| Compound | Space group | System | Method | Result |
|---|---|---|---|---|
| Mo1 Re1 Se4 | P-6m2, No. 187 | - | LDA (VWN) | density of states within about 0.2 eV of the Fermi energy 0.554 states/eV per atom |
| Al4 Co1 Ni3 | Pm, No. 6 | - | PBEsol | density of states within about 0.2 eV of the Fermi energy 0.415 states/eV per atom |
| L12 LaPb3 | Pm-3m | -1% biaxial strain in the (001) plane | r2SCAN | density of states within about 0.2 eV of the Fermi energy 0.632 states/eV per atom; total energy per atom referenced to zero strain 0.586 meV per atom; average in-plane stress (σxx + σyy)/2 (tensile > 0) -0.409 GPa |
| Co2 Cu2 Ni3 | R3m, No. 160 | (0001) biaxial strain, ε = -2% | AM05 | density of states within about 0.2 eV of the Fermi energy 1.006 states/eV per atom; spin polarisation in the vicinity of the Fermi level -64.09 %; maximum atom-resolved spin moment 1.695 Bohr magnetons |
| CoPt3GeSi3 | Pm | +1.5% uniaxial strain along [100], other dimensions held | revPBE | density of states within about 0.2 eV of the Fermi energy 0.305 states/eV per atom |
| TiAl3-type VPd3 | - | (001) biaxial strain, ε = -1.2% | revPBE | density of states within about 0.2 eV of the Fermi energy 0.785 states/eV per atom; average Fermi velocity 3.193 10⁵ m/s; spin polarisation in the vicinity of the Fermi level 35.14 %; maximum atom-resolved spin moment 0.740 Bohr magnetons |
| Co1 Pd1 Te4 | P2/m, No. 10 | (001) biaxial strain, ε = -2.4% | PBE | density of states within about 0.2 eV of the Fermi energy 0.390 states/eV per atom |
| Pb3 Zn1 | P63/mmc, No. 194 | - | PBEsol | density of states within about 0.2 eV of the Fermi energy 0.484 states/eV per atom |
| Se4 Sn3 Te2 | P-3m1, No. 164 | - | PBE | density of states within about 0.2 eV of the Fermi energy 0.257 states/eV per atom |
| Hf1 Mo1 Si4 W2 | Pmmm, No. 47 | 10 GPa | PBE | density of states within about 0.2 eV of the Fermi energy 0.524 states/eV per atom |
| C1 Mo2 N3 Nb2 | P2/m, No. 10 | uniaxial [010] strain of -2% | PBEsol | density of states within about 0.2 eV of the Fermi energy 0.281 states/eV per atom; total energy per atom referenced to zero strain 7.033 meV per atom; uniaxial stress (tension positive) -11.21 GPa |
| B4 Sc1 Ta1 | Pmmm, No. 47 | in the ScVB4 lattice | optB88-vdW | density of states within about 0.2 eV of the Fermi energy 0.108 states/eV per atom |